First-principles data

hexagonal Li2NaRbSe4 (P-6m2) (superlattice with a 3 + 3 repeat) was studied in PET-OMAD-S+D3(BJ) (machine-learned potential), where its E_f equals -0.74 eV atom⁻¹.
Within DFT-PBE, trigonal GaAgSeTe (P3m1) (remark: doubtful: it includes the strain energy of another functional's geometry) is found to have an E_f of -0.13 eV atom⁻¹.
hexagonal MoZrN2 (P-6m2) was studied in DFT-PBE, where its E_f equals -0.91 eV atom⁻¹.
Within AM05, TaVNb2N4 (Pmm2) (2 + 2 superlattice) is found to have an E_f of -1.46 eV atom⁻¹.
Within vdW-DF-cx, trigonal PbSnSSe (P3m1) (superlattice with a 1 + 1 repeat) (remark: doubtful: it includes the strain energy of another functional's geometry) is found to have an E_f of -0.55 eV atom⁻¹.
hexagonal Ag4ThLa (P6/mmm) (superlattice with a 2 + 2 repeat) was studied in DFT-PBEsol, where its E_f equals -0.22 eV atom⁻¹.
trigonal Cd2STe (P3m1) was studied in DFT-PBE (remark: doubtful: it includes the strain energy of another functional's geometry), where its E_f equals -0.49 eV atom⁻¹.
orthorhombic TiPbN2 (Ima2) was studied in DFT (r2SCAN), where its E_f equals -0.77 eV atom⁻¹.
ZrSnS4 (C2/m) was studied in r2SCAN+rVV10 (remark: doubtful: it includes the strain energy of another functional's geometry), where its E_f equals -1.16 eV atom⁻¹.
Within LAK, orthorhombic Pb4Zn (Ccce) (remark: doubtful: it includes the strain energy of another functional's geometry) is found to have an E_f of 0.15 eV atom⁻¹.
Cs2AgAuO2 (C2/m) (1 + 1 superlattice) was studied in DFT-PBE, where its E_f equals -0.80 eV atom⁻¹.
Within DFT-PBE, trigonal PdNi (P-3m1) (superlattice with a 4 + 4 repeat) is found to have an E_f of 0.09 eV atom⁻¹.
rhombohedral YLaCF (R-3m) (superlattice with a 2 + 2 repeat) was studied in PET-MAD-S 1.6 (machine-learned potential), where its E_f equals -1.75 eV atom⁻¹.
Within LAK, tetragonal Nb6InMg (P-4m2) (superlattice with a 2 + 2 repeat) (remark: doubtful: it includes the strain energy of another functional's geometry) is found to have an E_f of 0.13 eV atom⁻¹.
SrMg2Bi2 (P-3m1) was studied in DFT-PBEsol (remark: doubtful: it includes the strain energy of another functional's geometry), where its E_f equals -0.61 eV atom⁻¹.
Ni4Si3Ge (Pm) was studied in DFT-PBEsol (remark: doubtful: it includes the strain energy of another functional's geometry), where its E_f equals -0.52 eV atom⁻¹.
orthorhombic MoNbSSe3 (Pmm2) was studied in r2SCAN+rVV10, where its E_f equals -0.94 eV atom⁻¹.
Sn2Ge2TeSSe2 (Pm) (3 + 3 superlattice) was studied in rev-vdW-DF2, where its E_f equals -0.32 eV atom⁻¹.
monoclinic NbTaY2O8 (P2) (superlattice with a 1 + 1 repeat) was studied in SCAN (remark: doubtful: it includes the strain energy of another functional's geometry), where its E_f equals -3.53 eV atom⁻¹.
Pt3Sn2TeS (R3m) was studied in DFT-PBE, where its E_f equals -0.28 eV atom⁻¹.
tetragonal Ni2FeMn (I4/mmm) was studied in DFT (r2SCAN) (remark: doubtful: it includes the strain energy of another functional's geometry), where its E_f equals -0.13 eV atom⁻¹.
Within DFT (r2SCAN), orthorhombic WNbSSe3 (Pmm2) (remark: doubtful: it includes the strain energy of another functional's geometry) is found to have an E_f of -0.86 eV atom⁻¹.
Within DFT-PBEsol, HfWN2 (P-6m2) is found to have an E_f of -0.99 eV atom⁻¹.
Within DFT (r2SCAN), rutile-type WO2 (remark: doubtful: it includes the strain energy of another functional's geometry) is found to have an E_f of -2.01 eV atom⁻¹. Measurements on WO2 (P21/c) find a formation enthalpy of -589.5 kJ/mol (298.15 K).
monoclinic Si2TeS3 (C2) was studied in optB88-vdW (remark: doubtful: it includes the strain energy of another functional's geometry), where its E_f equals -0.62 eV atom⁻¹.
Within DFT-PBEsol, Cd2Zn2TeSe2S (R3m) (1 + 1 superlattice) is found to have an E_f of -0.53 eV atom⁻¹.
monoclinic NbTaZr2N4 (P21/m) (superlattice with a 2 + 2 repeat) was studied in AM05, where its E_f equals -1.72 eV atom⁻¹.
Within DFT (LDA), tetragonal NiFeMn (I4mm) (remark: doubtful: it includes the strain energy of another functional's geometry) is found to have an E_f of 0.00 eV atom⁻¹.
monoclinic Sn2Pb2S2TeSe (Pm) (superlattice with a 1 + 1 repeat) was studied in DFT-PBE, where its E_f equals -0.43 eV atom⁻¹.
Within DFT (r2SCAN), Ni2SeS (R3m) (2 + 2 superlattice) is found to have an E_f of -0.40 eV atom⁻¹.
Within PET-MAD-S 1.6 (machine-learned potential), trigonal SnTa2SiC4 (P3m1) (superlattice with a 2 + 2 repeat) is found to have an E_f of 0.19 eV atom⁻¹.
Within DFT-PBEsol, cubic Nb3In (Pm-3n) is found to have an E_f of -0.02 eV atom⁻¹.